Simulation summary

Cu in Fm-3m, cleavage through a sheet of interstitial H in the (111) plane, 9.04 H per nm² or 1 per 2 primitive cells of the plane, neutral cell, cut between atomic planes 2.06 Å apart, with H in the crystal before cleaving; r²SCAN; QTAIM atomic charge q(H) -0.28 e; shortest H-Cu interatomic distance 1.83 Å; dilation normal to the plane of the sheet 0.17 Å
H-occupied O vacancy in amorphous Ga-Zn oxide with Ga:Zn = 5:1, charge q = 0, H threefold coordinated to Ga at 1.69, 1.78 and 2.10 Å, with its closest O 2.46 Å away; r²SCAN (remark: a learned potential made the glass); QTAIM charge of H -0.45 e
an O vacancy holding one H in amorphous In-Ga-Zn oxide (In:Ga:Zn = 1:2:1), charge 0, with H bonded to Zn at 1.80 Å, In at 1.97 Å, In at 2.34 Å, and 2.27 Å from the nearest O; r²SCAN (remark: a learned potential made the glass); QTAIM charge of H -0.45 e
substitutional hydrogen on an oxygen site, H_O, in amorphous indium gallium zinc oxide (In:Ga:Zn = 1:4:1), q = 0, d(H–Ga) = 1.54 Å, d_min(H···O) = 2.52 Å; r²SCAN (remark: a learned potential made the glass); QTAIM charge of H -0.41 e
H at an interstitial site in low-density amorphous InGaZnO4, ρ = 5.24 g cm⁻³, q = 0, d(H–Zn) = 1.76 Å, d_min(H···O) = 2.49 Å; r²SCAN (remark: a learned potential made the glass); QTAIM charge of H -0.07 e
amorphous indium gallium zinc oxide (In:Ga:Zn = 2:1:1 in atomic ratio) with interstitial hydrogen, q = 0, d(H–Ga) = 1.90 Å, d_min(H···O) = 2.36 Å; r²SCAN (remark: a learned potential made the glass); QTAIM charge of H -0.10 e
an O vacancy holding one H in amorphous In-Ga-Zn oxide (In:Ga:Zn = 4:1:1), charge 0, with H bonded to Zn at 1.67 Å, In at 2.14 Å, and 2.39 Å from the nearest O; r²SCAN (remark: a learned potential made the glass); QTAIM charge of H -0.50 e
AlN in P6_3mc, decohesion at a (10-10) layer of interstitial hydrogen atoms, WZ structure, 1 H per 2 primitive 2D cells (3.24 per nm²), cell charge q = 0, cut where the layer spacing is 1.79 Å, Al and N outermost on each face, H on the cleaved face after relaxation; r²SCAN; QTAIM atomic charge q(H) 0.39 e; shortest H-N interatomic distance 1.022 Å; vertical position of H with respect to the outermost host atom (positive outward) 0.83 Å; atomic magnetic moment of hydrogen 0.00 Bohr magnetons
substitutional hydrogen on an oxygen site, H_O, in amorphous indium gallium zinc oxide (In:Ga:Zn = 1:3:6), H bound to Ga/Zn at 1.74/1.81 Å, q = 0, no O closer to H than the one at 2.72 Å; r²SCAN (remark: a learned potential made the glass); QTAIM charge of H -0.48 e
amorphous indium gallium zinc oxide (In:Ga:Zn = 1:1:2 in atomic ratio) with interstitial hydrogen, H bound to Zn/Ga at 1.70/1.96 Å, q = 0, no O closer to H than the one at 2.15 Å; r²SCAN (remark: a learned potential made the glass); QTAIM charge of H -0.20 e
TiAl3 in I4/mmm, interstitial H, most stable site, H next to 1 Ti and 4 Al; r²SCAN; QTAIM atomic charge q(H) -1.26 e; Bader atomic volume of hydrogen 7.8 Å3
WN in Pm-3m, H_{i} defect, H at its preferred site, with 6 W in its coordination shell; r²SCAN; QTAIM atomic charge q(H) -0.49 e; Bader atomic volume of hydrogen 3.5 Å3
Al in Fm-3m, H_{i} defect, H at its preferred site, with 4 Al in its coordination shell; r²SCAN; QTAIM atomic charge q(H) -1.17 e; Bader atomic volume of hydrogen 8.0 Å3
substitutional hydrogen on an oxygen site, H_O, in amorphous indium gallium zinc oxide (In:Ga:Zn = 5:1:6), H attached to In (1.80 Å) and a second In (2.22 Å), 2.63 Å from the closest O, charge state q = 0; r²SCAN (remark: a learned potential made the glass); QTAIM charge of H -0.42 e
TaN in P-62m, H_{i} defect, most stable position, H coordination: 4 Ta + 6 N; r²SCAN; QTAIM atomic charge q(H) -0.51 e; Bader atomic volume of hydrogen 4.1 Å3
H_O (one H on an O site) in amorphous Ga2O3, H attached to Ga (1.65 Å) and a second Ga (1.81 Å), 2.45 Å from the closest O, charge state q = 0; r²SCAN (remark: a learned potential made the glass); QTAIM charge of H -0.44 e